Computed values

PET-OMat-S (machine-learned potential) predicts that the (11-20) surface of MoP (space group P-6m2) (6.5 Å film) has an E_surf of 2.27 J m-2.

PET-OMat-S (machine-learned potential) predicts that CoRuCu2Al8 (space group I4/mmm) has a volume of 16.2 Å³ per atom.

PBE gives the (100) surface plane of ordered ReSi0.5Ge0.5 (space group P21) (14.6-Å-thick slab) a work function φ of 4.50 eV.

PBEsol gives a (311)-oriented film of Al (roughly 11 Å in thickness, outermost Al sites occupied by Ag) a work function φ of 4.34 eV.

PBEsol+D3(BJ) gives CuI (space group P3m1) a calculated minimum direct band gap of 1.863 eV. In the lab, CuI (zincblende, F-43m) shows a band gap of 3.1 eV.

r²SCAN+rVV10 predicts that a two-dimensional structure of H2CrO2 (space group Cmc21) (1-layer) (remark: not the ground state) has a height difference Δz between the highest and lowest atoms of 6.139 Å, a lattice parameter a of 3.063 Å and a unit cell dimension b of 5.304 Å.

PBE+D3 predicts that LiC6 (space group P6/mmm) has a calculated energy band gap of 0.00 eV. Experimentally, it has a band gap of 0 eV (a metal, no gap).

vdW-DF-cx gives rutile VO2 a D(E) averaged from about 0.4 eV below to about 0.4 eV above EF of 0.545 states/eV per atom, an electron spin polarization in an energy window around EF of 80.92 % and a max. atomic spin moment ms of 1.013 μB.

rev-vdW-DF2 gives the (110) surface plane of Zn3SO2 (space group Cmc21) (15.3-Å-thick slab) (remark: doubtful: it includes the strain energy of another functional's geometry) an E_surf of 0.75 J m-2.

PBE gives the (001) surface plane of MnP-type PdSi (space group Pnma) (12.1-Å-thick slab) (remark: doubtful: it includes the strain energy of another functional's geometry) an E_surf of 1.55 J m-2.

PBEsol predicts that the neutral C vacancy (VC) in TiMoC (space group P3m1) (27-atom simulation cell) has an average outward displacement of the defect's nearest neighbors of 0.050 Å and a largest displacement of a host atom of 0.112 Å.

PBE+D3 predicts that a neutral Se-on-S antisite (next to 3 In) in InGaSSe (space group P3m1) (32-atom cell, from the pure elements) (remark: doubtful: it includes the strain energy of another functional's geometry) has a defect formation enthalpy ΔHf of 0.31 eV.

PBEsol gives Zr substituting for La in La2GaAlO6 (space group I4/m) (1 in 8) a calculated largest energy gap near the Fermi level of 3.054 eV and a calculated energy of the lowest unoccupied state relative to the highest occupied state of 0.000 eV.

PBE+D3(BJ) gives Hf2ZrTaSe8 (space group C2/m) a ΔEf of -1.19 eV atom⁻¹.

LAK predicts that TiZrCN (space group R3m) has a D(E) averaged from about 0.4 eV below to about 0.4 eV above EF of 0.282 states/eV per atom.

PBEsol predicts that InGaSc2O6 (space group Cm) has an avg. distance from Sc to its 4 NNs of 2.055 Å.